Simulation summary

Q: What does PBEsol on rescaled RPBE geometries give for the Cl interstitial in cubic nickel [No. 225] (FM, lowest-energy site, Cl coordinated by 6 Ni, relative to Cl2 gas) (remark: not checked against measurements)?
A: The solution energy (without zero-point energy) is 4.34 eV and the solution energy (with zero-point energy from RPBE) is 4.38 eV.

Q: What does r2SCAN+rVV10//rev-vdW-DF2 give for Ti(NH2)F3 adsorbed on the N/Ti-terminated TiN(100) surface (remark: the same calculation in rev-vdW-DF2 missed its lab check)?
A: The formation energy (against Ti(s), HF(g), NH3(g) and H2(g)) is -8.80 eV.

Q: What does rev-vdW-DF2//PBE0-D3(BJ) give for the gas-phase reaction SiF3N(CH3)2 → SiF3N(CH2)(CH3) + H (remark: not checked against measurements)?
A: The reaction enthalpy at 298 K is 385.2 kJ/mol.

Q: What does ωB97M-V//ωB97X-D3(BJ) give for the gas-phase silylation MoH2Cp2 + SiH4 → MoH2(SiH3)Cp + CpH (remark: not checked against measurements)?
A: The reaction enthalpy at 298 K is 247.3 kJ/mol, the Gibbs energy of reaction at 100 °C and 1 bar is 220.3 kJ/mol, the Gibbs energy of reaction at 200 °C and 1 bar is 212.9 kJ/mol, the Gibbs energy of reaction at 300 °C and 1 bar is 205.5 kJ/mol and the Gibbs energy of reaction at 400 °C and 1 bar is 198.1 kJ/mol.

Q: What does optB88-vdW//rev-vdW-DF2 give for Ru(OH) adsorbed on Ru(10-15) (remark: the same calculation in rev-vdW-DF2 missed its lab check)?
A: The formation energy (against Ru(s), H2O(g) and H2(g)) is -0.58 eV.

Q: What does DD-RSH-CAM give for substitutional Ru on the Ga site in monoclinic GaAl7N8 [No. 8] (alloy with an ordered atomic arrangement) (remark: less sure for a partly filled d or f shell)?
A: The transition level above valence band (0/-1) is 3.64 eV, the transition level below conduction band (0/-1) is 2.34 eV, the transition level above valence band (-1/-2) is 4.94 eV and the transition level below conduction band (-1/-2) is 1.04 eV.

Task: estimate the transition-state theory on optB88-vdW//r2SCAN+rVV10 result for the reaction MoO2(acac)2 → MoO2(acac)2* (between the inhibitors; MoO2(acac)2 = bis(acetylacetonato)dioxomolybdenum) at a full inhibitor layer of bis(dimethylamino)dimethylsilane (bound by SiMe2(NMe2)2 → SiC6H17N2* + ½ H2; 2.0 per nm²) on clean (110) facet of Mo (at a gas pressure of 10 Pa, in a 1.54 nm² simulation cell) (remark: not checked against measurements; from a constrained structure, not a true saddle; the adsorbed precursor is ionized, so this holds only at about one per cell; the inhibitors move aside, over an unknown barrier; the top may be a constrained point on the way into the layer; with estimated vibrations).
Answer: log10 of the rate constant of the reaction from the adsorbed state in s⁻¹ (250 °C) -1.5

Task: estimate the HSE06-D3(BJ)//r2SCAN+rVV10 result for the etch step (*NH)2(*O)SiF + H2O(g) → (*NH)(*O)SiF(OH) + *NH2 (H2O breaking the Si-N back bond) on NH2/OH/NH-terminated a-Si2N2O (1.7, 3.4 and 3.4 groups/nm², respectively) (Si site with initial bond lengths Si–F 1.59 Å, Si–O 1.64 Å, Si–N 1.69 and 1.71 Å, 1.71 Å bond cleaved, 1.18 nm² cell) (remark: not checked against measurements; its edge-sharing tetrahedra may be unusually reactive; one patch of a glass that a learned potential made; one site of one small amorphous model; the surface is metastable, as it has a lower form).
Answer: reaction energy (from the separated reactants to the product) -0.91 eV

Task: estimate the HSE06 on r2SCAN+rVV10 geometries result for halite-type Al0.83Sc0.17N with gallium replacing 16.7% of the host cations (cell and ions relaxed to zero stress, single Al32Sc8Ga8N48 SQS cell) (remark: this method missed its lab check).
Answer: calculated band gap (counting any defect levels) 3.62 eV

Q: What does CCSD(T)//ωB97X-D3(BJ) give for gaseous CF3Br (name: bromotrifluoromethane)?
A: The vertical ionization energy is 11.83 eV.

Q: What does ωB97M-V//r2SCAN+rVV10 give for RuCp2 adsorbed on Si0.5Ge0.5(100), with OH on each dimer's Si and H on its Ge, on alternate sides of the row (molecular adsorption, coverage 0.82 nm⁻²) (remark: not checked against measurements; one random arrangement of the alloy)?
A: The adsorption energy (negative if bound) is -0.89 eV.

Q: What does r2SCAN on HSE06 geometries give for substitutional N on the C site next to the N interstitial in 4H-silicon carbide [No. 186] (4H polytype, charge +1, spin 1/2, on the quasi-cubic site of C, about Cs symmetry, nucleus: C with 4 Si at 1.85 to 1.89 Å, 2.77 Å from the atom with the most spin, mean of 2 alike) (remark: in a test radical the isotropic part was over 25% off the all-electron value)?
A: The isotropic ¹³C hyperfine coupling a is 17.1 MHz and the axial ¹³C hyperfine coupling b (A∥ = a + 2b) is 2.85 MHz.